Simulation summary

Task: estimate the r²SCAN result for a Ti_V center (10-fold site) in orthorhombic VNi (space group Pnma) (1 in 16).
Answer: density of states within about 0.4 eV of the Fermi level 0.944 states/eV per atom

Q: What does vdW-DF-cx give for cubic Ti₃Zn₃N (space group Fd3̄m)?
A: The density of states within about 0.4 eV of the Fermi level is 0.720 states/eV per atom.

Task: estimate the HSE06 result for Pd5Te2 (space group C2/m).
Answer: density of states within about 0.4 eV of the Fermi level 0.404 states/eV per atom

Q: What does HSE06 give for tetragonal CaPtGa₆ (space group P4/mmm)?
A: The density of states within about 0.4 eV of the Fermi level is 0.248 states/eV per atom.

Q: What does HSE12 give for monoclinic SrLa₂Ag₂Al₇ (space group C2/m)?
A: The density of states within about 0.4 eV of the Fermi level is 0.347 states/eV per atom.

Q: What does rMS-RPBEl give for Cd substituting for Cu in MgCu2SnTe4 (space group P-42m) (25% Cd)?
A: The density of states within about 0.4 eV of the Fermi level is 0.202 states/eV per atom.

Q: What does HSE06 give for an As_Se center (site 1 of 3) in orthorhombic Ag₃BiSe₄ (space group Pmn2₁) (1 in 16)?
A: The density of states within about 0.4 eV of the Fermi level is 0.342 states/eV per atom.

Q: What does HSE06 give for a neutral Sn vacancy in YPdSn (space group P31m) (27-atom cell)?
A: The density of states within about 0.4 eV of the Fermi level is 0.385 states/eV per atom.